Calculated properties

compound  space group  system  theory  remark  result
silicon arsenide  R3m, No. 160  -  r²SCAN+D4  -  volume per atom 22.9 A^3/atom
bcc gold  -  -  r²SCAN, harmonic  -  r2SCAN frequency of the softest cell-doubling mode (imaginary shown as negative) 1 cm⁻¹; wavenumber of the largest imaginary mode at the r²SCAN level (written as negative, 0 if absent) -13 cm⁻¹; highest phonon frequency calculated with r2SCAN 143 cm⁻¹
Rb3KBa4Ti4Nb4O24  Cm  -  r²SCAN  -  shear modulus 46 GPa; tensile modulus 120 GPa
(101̄7)-oriented Nb₂CH surface  R3̄m, No. 166  -  r²SCAN  -  E_surf 2.35 J/m^2
Cs₆O  I4/mmm, No. 139  -  r²SCAN  -  ρ_calc 2.39 g/cm³; formation energy with respect to competing phases 31 meV/atom; cohesion energy 1.47 eV per atom; DOS at the Fermi level 0.48 per eV per atom
BiLa₂O₂  Ibam, No. 72  -  r²SCAN  -  ΔEf -2.94 eV per atom
Cs4BeBi2  R-3m  -  r²SCAN+rVV10  -  volume per atom 51.3 A^3/atom
Ta₃Sb  Pm3̄n, No. 223  -  PBEsol  -  ρ_calc 15.35 g/cm³; formation energy with respect to competing phases -6 meV/atom; DOS at the Fermi level 0.30 per eV per atom
CdMgGe₂As₄  I4̄, No. 82  -  r²SCAN+rVV10  -  lattice contribution to the thermal conductivity at 300 K, maximized over direction (Boltzmann equation, r2SCAN functional) 8.64 W/(m·K)
Al₂BiYO₆  Pmc2₁, No. 26  -  r²SCAN  -  net magnetic moment μ 0.00 μB per atom
CoCrB₂O₆  R3̄, No. 148  temperature: 300  r²SCAN+U  without scattering by spins  largest principal value of the r2SCAN+U BTE lattice thermal conductivity tensor at 300 K 48.88 W/(m·K); average lattice thermal conductivity of the isotopically pure crystal at 300 K (BTE, r2SCAN+U) 47.51 W/(m·K); lattice thermal conductivity along the a axis at 300 K from the Boltzmann transport equation with r2SCAN+U 48.88 W/(m·K); lattice thermal conductivity along the b axis at 300 K (BTE, r2SCAN+U) 48.88 W/(m·K); lattice thermal conductivity along the c axis at 300 K (BTE, r2SCAN+U) 42.80 W/(m·K)
ordered GeSe₀.₇₅S₀.₂₅  R3m, No. 160  -  r²SCAN+rVV10  -  volume per atom 22.4 A^3/atom